Calculated properties

According to LAK, tetragonal Cr2La2O3S2 (space group I4/mmm, tetragonal) (remark: not the ground state) has a net magnetization of 0.89 μ_B/atom.